DFT results

r2SCAN meta-GGA gives an extra O atom in amorphous Ni60Nb40 (in one cell, at the highest saddle of the easiest endless path, with nearby atoms Nb 1.96, Ni 1.97, Nb 2.01, Ni 2.09, Nb 2.19 Å away, without zero-point energy) (remark: not checked against measurements; for H in metallic glasses such barriers are mostly above the measured ones; a learned potential made the glass) an activation energy Qp for permeation from gaseous triplet O₂ on a per-atom basis of -1.83 eV and a diffusivity activation energy (Ea) of 1.85 eV.
RPBE on rescaled r²SCAN geometries predicts that one additional S atom incorporated in an amorphous Ta₄N₅ matrix (one cell, TS of the lowest-barrier percolation pathway, neighbors N–1.60 Å, Ta–2.45/2.47/2.66/2.92/3.12 Å, ZPE neglected) (remark: not checked against measurements; for H in metallic glasses such barriers are mostly above the measured ones; a learned potential made the glass) has an activation energy Qp for permeation from gaseous triplet S₂ on a per-atom basis of 2.88 eV.
PBEsol on rescaled r²SCAN geometries predicts that an extra C atom in amorphous Ta4N (in one cell, at the highest saddle of the easiest endless path, with nearby atoms Ta 2.00, Ta 2.04, Ta 2.08, Ta 2.11 Å away, without zero-point energy) (remark: not checked against measurements; for H in metallic glasses such barriers are mostly above the measured ones; a learned potential made the glass) has an activation energy for carbon permeation per atom, relative to diamond of 1.11 eV and a diffusivity activation energy (Ea) of 2.73 eV.
PBEsol on rescaled r²SCAN geometries gives an extra F atom in amorphous Ta50Si20N30 (mean over cells, without zero-point energy) (remark: not checked against measurements; for H in metallic glasses such barriers are mostly above the measured ones; a learned potential made the glass) a per-atom permeation barrier relative to gaseous F₂ of -0.64 eV.
RPBE on rescaled r²SCAN geometries gives one additional C atom incorporated in an amorphous W₄N matrix (in one cell, at the highest saddle of the easiest endless path, with nearby atoms W 2.01, W 2.07, W 2.24, W 2.24, W 2.54 Å away, without zero-point energy) (remark: not checked against measurements; a cell of the glass isn't fully settled; the settled glass's own saddles weren't calculated, which makes the barrier unsure; for H in metallic glasses such barriers are mostly above the measured ones; a learned potential made the glass) an activation energy for carbon permeation per atom, relative to diamond of 1.04 eV and a diffusivity activation energy (Ea) of 1.68 eV.
RPBE on rescaled r²SCAN geometries gives one additional Cl atom incorporated in an amorphous Ir₄₅Ta₅₅ matrix (in one cell, at the highest saddle of the easiest endless path, with nearby atoms Ta 2.33, Ta 2.36, Ta 2.38, Ta 2.46, Ir 2.51 Å away, without zero-point energy) (remark: not checked against measurements; an unconverged hop may be higher; for H in metallic glasses such barriers are mostly above the measured ones; a learned potential made the glass) a per-atom permeation barrier relative to gaseous Cl₂ of 4.07 eV.
r2SCAN meta-GGA predicts that an extra F atom in amorphous Ti47N33O20 (in one cell, at the highest saddle of the easiest endless path, with nearby atoms Ti 2.01, Ti 2.16, O 2.28, Ti 2.42, Ti 2.47 Å away, without zero-point energy) (remark: not checked against measurements; the glass itself settled at a saddle, which makes this unsure; a cell of the glass isn't fully settled; the settled glass's own saddles weren't calculated, which makes the barrier unsure; for H in metallic glasses such barriers are mostly above the measured ones; a learned potential made the glass) has a per-atom permeation barrier relative to gaseous F₂ of -2.58 eV.
PBEsol on rescaled r²SCAN geometries predicts that one additional O atom incorporated in an amorphous Ta₃₉Al₁₄N₄₇ matrix (one supercell, top saddle on the easiest periodic (endless) path, surrounded by Ta at 2.01, 2.03, 2.11, 2.45 Å, no zero-point energy) (remark: not checked against measurements; a lower path may have been missed; for H in metallic glasses such barriers are mostly above the measured ones; a learned potential made the glass) has an activation energy Qp for permeation from gaseous triplet O₂ on a per-atom basis of -1.64 eV.